Within rVV10, In2Te5 (No. 12) (+2.25% axial strain along [010] at fixed cross-section) (remark: without LO-TO splitting) is found to have a highest-frequency Γ mode without LO–TO splitting of 181 cm-1.
WOF3 (No. 63) ((100) in-plane biaxial strain of +0.8%) was studied in LAK, where its DOS within ~0.2 eV of EF equals 0.729 states/eV per atom.
ordered Ga0.25Al0.75N (No. 156) (external pressure of 15 GPa) was studied in DFT (r2SCAN), where its dilatation ΔV/V equals -6.157 %.
Within DFT (PBEsol), MgTeO4 (No. 82) (remark: doubtful: two programs disagree under PBEsol; without LO-TO splitting) is found to have a highest-frequency Γ mode without LO–TO splitting of 828 cm-1.